Calculated properties

Calculations on Si_Hf point defect close to the interface of amorphous HfO2 on amorphous In3GaZn2O8 (2.5 Å into the amorphous HfO2 from interface 1, at a site bonded to 8 O) with hybrid DFT (HSE06) (remark: one site in one model; a metastable level; the glass itself may hold the carrier; involves a charge at which the stack's own anions bond to each other; not converged with the cell's size; this method missed its lab check; includes rebonding) yield a vertical level above valence band of amorphous In3GaZn2O8 (charge +3 to +2) of 1.96 eV, a relaxation energy after the vertical transition (charge +3 to +2) of 1.79 eV and a mass-weighted displacement ΔQ between the charge states (+3/+2) of 16.2 amu^½ Å.